Simulation summary

| formula | case | functional | remark | result |
|---|---|---|---|---|
| wurtzite AlN with Y on 16.7% of the cation sites | stress-free, one quasi-random Al40Y8N48 cell | r2SCAN+rVV10 | - | effective coordination number around Al 4.0; mean interatomic distance from Al to its bonded neighbors 1.907 Å; effective coordination number around Y 4.0; mean interatomic distance from Y to its bonded neighbors 2.208 Å; effective coordination number around N 3.7; mean interatomic distance from N to its bonded neighbors 1.924 Å |
| tetragonal Hf0.5Zr0.5O2 (P42/nmc) whose cation sites are 12.5% Al and 6.25% Ge and whose O sites are 3.12% vacant for charge compensation | stress-free, one quasi-random Hf13Zr13Al4Ge2O62 cell | r2SCAN+rVV10 | the tetragonal cell is distorted, and is tetragonal only on average | effective coordination number around Al 4.7; mean interatomic distance from Al to its bonded neighbors 1.847 Å; effective coordination number around Hf 6.6; mean interatomic distance from Hf to its bonded neighbors 2.131 Å; effective coordination number around Zr 6.4; mean interatomic distance from Zr to its bonded neighbors 2.137 Å |
| sphalerite-type Al0.67Sc0.33N with Ti occupying 12.5% of the cation sublattice and compensating vacancies occupying 4.17% of it | stress-free, one quasi-random Al24Sc16Ti6N48 cell | r2SCAN+rVV10 | - | effective coordination number around Al 4.0; mean interatomic distance from Al to its bonded neighbors 1.909 Å; effective coordination number around Sc 3.9; mean interatomic distance from Sc to its bonded neighbors 2.078 Å; effective coordination number around Ti 3.9; mean interatomic distance from Ti to its bonded neighbors 1.914 Å |
| rock salt AlN with Ga on 16.7% of the cation sites | stress-free, one quasi-random Al40Ga8N48 cell | r2SCAN+rVV10 | - | effective coordination number around Al 6.0; mean interatomic distance from Al to its bonded neighbors 2.026 Å; effective coordination number around Ga 6.0; mean interatomic distance from Ga to its bonded neighbors 2.065 Å; effective coordination number around N 6.0; mean interatomic distance from N to its bonded neighbors 2.032 Å |
| polar orthorhombic (Pca21) ZrO2 with Al on 6.25% of the cation sites and compensating vacancies on 1.56% of the O sites | clamped to the polar phase's (111) plane at 0% biaxial strain, in its own lowest orientation, one quasi-random Zr30Al2O63 cell | r2SCAN+rVV10 | - | effective coordination number around Al 4.9; mean interatomic distance from Al to its bonded neighbors 1.891 Å; effective coordination number around Zr 6.5; mean interatomic distance from Zr to its bonded neighbors 2.136 Å; effective coordination number around O 3.2; mean interatomic distance from O to its bonded neighbors 2.117 Å |
| non-polar orthorhombic (Pbcn) HfO2 with Al on 6.25% of the cation sites and compensating vacancies on 1.56% of the O sites, with the dopants filling adjacent cation planes in turn, normal to the polar phase's b axis | stress-free, Hf30Al2O63 cell | r2SCAN+rVV10 | - | effective coordination number around Al 5.3; mean interatomic distance from Al to its bonded neighbors 1.907 Å; effective coordination number around Hf 5.8; mean interatomic distance from Hf to its bonded neighbors 2.076 Å; effective coordination number around O 2.9; mean interatomic distance from O to its bonded neighbors 2.064 Å |
| polar orthorhombic Hf0.5Zr0.5O2 (space group 29) with cation-site Al at 6.25% and compensating O vacancies on 1.56% of the O sublattice | (001) film at -3% biaxial strain, one quasi-random Hf15Zr15Al2O63 cell | r2SCAN+rVV10 | - | effective coordination number around Al 5.3; mean interatomic distance from Al to its bonded neighbors 1.908 Å; effective coordination number around Hf 6.7; mean interatomic distance from Hf to its bonded neighbors 2.108 Å; effective coordination number around Zr 6.6; mean interatomic distance from Zr to its bonded neighbors 2.115 Å |
| wurtzite AlN co-doped with Zn (8.33% of cation sites) and Ti (8.33% of cation sites) | stress-free, one quasi-random Al40Zn4Ti4N48 cell | r2SCAN+rVV10 | - | effective coordination number around Al 4.0; mean interatomic distance from Al to its bonded neighbors 1.889 Å; effective coordination number around Zn 4.0; mean interatomic distance from Zn to its bonded neighbors 2.026 Å; effective coordination number around Ti 4.0; mean interatomic distance from Ti to its bonded neighbors 1.922 Å |
| Al,Ta-codoped polar orthorhombic Hf0.5Zr0.5O2 (Pca2₁) with 6.25% Al and 6.25% Ta on the cation sites | stress-free, one quasi-random Hf14Zr14Al2Ta2O64 cell | r2SCAN+rVV10 | - | effective coordination number around Al 5.7; mean interatomic distance from Al to its bonded neighbors 1.963 Å; effective coordination number around Hf 6.6; mean interatomic distance from Hf to its bonded neighbors 2.123 Å; effective coordination number around Zr 6.6; mean interatomic distance from Zr to its bonded neighbors 2.139 Å |
| rock salt AlN with Y on 16.7% of the cation sites | stress-free, one quasi-random Al40Y8N48 cell | r2SCAN+rVV10 | - | effective coordination number around Al 5.5; mean interatomic distance from Al to its bonded neighbors 2.050 Å; effective coordination number around Y 5.8; mean interatomic distance from Y to its bonded neighbors 2.259 Å; effective coordination number around N 5.4; mean interatomic distance from N to its bonded neighbors 2.073 Å |
| Be/O co-substituted wurtzite AlN (2.08% of cation sites Be, 2.08% of anion sites O) | stress-free, one quasi-random Al47BeN47O cell | r2SCAN+rVV10 | - | effective coordination number around Al 4.0; mean interatomic distance from Al to its bonded neighbors 1.887 Å; effective coordination number around Be 3.0; mean interatomic distance from Be to its bonded neighbors 1.718 Å; effective coordination number around N 4.0; mean interatomic distance from N to its bonded neighbors 1.883 Å |
| La-substituted Al0.67Sc0.33N in the layered hexagonal phase, kept flat, with La at 8.33% cation-site occupancy | clamped to the wurtzite phase's (0001) plane at -1% biaxial strain, one quasi-random Al28Sc16La4N48 cell | r2SCAN+rVV10 | - | effective coordination number around Al 3.4; mean interatomic distance from Al to its bonded neighbors 1.850 Å; effective coordination number around Sc 4.0; mean interatomic distance from Sc to its bonded neighbors 2.046 Å; effective coordination number around La 4.3; mean interatomic distance from La to its bonded neighbors 2.290 Å |